Calculated properties

r2SCAN gives antifluorite lithium telluride a bulk modulus of 27 GPa.

PBEsol gives Ag$_5$Ni$_4$ (I4/mmm, tetragonal) a bulk modulus of 148 GPa.

SevenNet-0 (machine-learned potential) predicts that CoIn$_6$NiPd$_4$ (I4/mmm, tetragonal) has a bulk modulus of 124 GPa.

HSE06 gives Ag$_6$CdIn (P4/mmm, tetragonal) (remark: doubtful: the cells may differ in a second way, such as a distortion that only some of them made, so their differences needn't come from the stated change) a bulk modulus of 83 GPa.

PBEsol gives Co8Mn3FeGa4 (Pm-3m) a bulk modulus of 219 GPa.

SevenNet-l3i5 (machine-learned potential) gives FSeSm (P4/nmm, tetragonal) a bulk modulus of 95 GPa.

MACE-MPA-0 (machine-learned potential) predicts that O$_6$SbSrTa (P312, trigonal) has a bulk modulus of 82 GPa.

MACE-MPA-0 (machine-learned potential) gives Al$_4$As$_3$GaN$_2$ (I$\bar{4}$m2, tetragonal) (remark: doubtful: it relaxed to a cell whose proportions differ from the given one's by over 8%) a bulk modulus of 95 GPa.

SevenNet-l3i5 (machine-learned potential) gives VIr3Ga2 (P4/mmm) (at 5 GPa) a bulk modulus of 256 GPa.

r2SCAN gives SC16 gallium arsenide a bulk modulus of 68 GPa. Experimentally, GaAs (zincblende, F-43m) has a bulk modulus of 77 GPa.

PBEsol gives NaSe$_2$Yb (P6$_3$/mmc, hexagonal) a bulk modulus of 44 GPa.

PET-OMat-S (machine-learned potential) predicts that NiTa$_3$W$_2$ (P4/mmm, tetragonal) has a bulk modulus of 219 GPa.

PBEsol predicts that HfN (hafnium nitride) (F$\bar{4}$3m, cubic) has a bulk modulus of 208 GPa. In the lab, HfN (rock salt, Fm-3m) shows a bulk modulus of 306 GPa (from single-crystal elastic constants).

PET-OMat-S (machine-learned potential) gives Al$_3$Mn$_4$Ta (P4/mmm, tetragonal) (remark: doubtful: the cell is unstable against strain in DFT) a bulk modulus of 152 GPa.

PET-MAD-S 1.6 (machine-learned potential) predicts that HgIr$_2$Mo (P4/mmm, tetragonal) has a bulk modulus of 220 GPa.

HSE06 gives BaZrO3 (R-3) a bulk modulus of 108 GPa.

PBEsol gives RuP$_4$ (ruthenium tetraphosphide) (C222$_1$, orthorhombic) a bulk modulus of 164 GPa.

MACE-MPA-0 (machine-learned potential) predicts that NbO$_2$ (niobium dioxide) (C2/m, monoclinic) has a bulk modulus of 163 GPa. As measured, NbO2 (tetragonal, I41/a) has a bulk modulus of 235.42 GPa (296 K, adiabatic, Hill average from single-crystal constants, ultrasonic pulse).

SevenNet-0 (machine-learned potential) predicts that Hf6RhGa2 (P-62m) has a bulk modulus of 112 GPa.

PET-OMat-S (machine-learned potential) gives MnIr3Al2 (P-3m1) a bulk modulus of 222 GPa.

PBEsol gives GaSb (gallium antimonide) (Cmcm, orthorhombic) a bulk modulus of 59 GPa. When GaSb (F-43m) is measured, the bulk modulus is 56 GPa (polycrystal, 298 K).

r2SCAN predicts that As$_2$HfMgTi$_2$ (I4mm, tetragonal) has a bulk modulus of 114 GPa.

r2SCAN predicts that NiTa$_5$ (P4/mmm, tetragonal) has a bulk modulus of 208 GPa.

SevenNet-0+D3(BJ) (machine-learned potential) predicts that C$_6$H$_4$BClF$_3$AsO$_2$ (C2/c, monoclinic) has a bulk modulus of 11 GPa.

r2SCAN gives Zr3TiC2In2 (P3m1) a bulk modulus of 127 GPa.

r2SCAN gives Cu$_4$MgTi$_3$ (R$\bar{3}$m, rhombohedral) a bulk modulus of 122 GPa.

PBEsol+D3 gives F$_2$I$_2$Rb$_2$Sr (I4/mmm, tetragonal) a bulk modulus of 25 GPa.

PET-OMAD-S (machine-learned potential) gives AgTl5 (P4/mmm) (on the lattice of AgIn5) a bulk modulus of 69 GPa.

optB88-vdW gives LiOsSnV (F$\bar{4}$3m, cubic) (at the lattice parameters of LiNbOsSn) a bulk modulus of 114 GPa.

PET-MAD-S 1.6+D3(BJ) (machine-learned potential) gives CS$_2$ (carbon disulfide) (P4$_2$/mnm, tetragonal) (remark: doubtful: it relaxed to a cell whose proportions differ from the given one's by over 8%) a bulk modulus of 4 GPa.

WC predicts that Ba$_3$InO (Pm$\bar{3}$m, cubic) has a bulk modulus of 39 GPa.

PET-OMat-S (machine-learned potential) predicts that CdCuLaPd (R3m, rhombohedral) has a bulk modulus of 66 GPa.